Calculated properties

| Crystal | System | Functional | Remark | Infrared intensity per cell, sum of the two in-plane polarizations [km/mol] |
|---|---|---|---|---|
| hydroxylated α-cristobalite SiO<sub>2</sub>(101) (single silanols, 4.9 OH/nm²) | band of the symmetric Si-C stretch of CH3 bonded to Si (mixed with the symmetric Si-O stretch of O bonded to two Si; one mode per cell) at the reacting site before the step O-SiMe3* + [AlMe2(OiPr)]2 → O-Al2Me3(OiPr)2* + SiMe4 (earlier: SiMe3(NMe2) binds at O-H and loses NMe2 as HNMe2), 1.6 nm² cell | GGA-PBEsol | not checked against measurements; less sure, as it couples to atoms that were held; rough, from few k-points | 1.1 |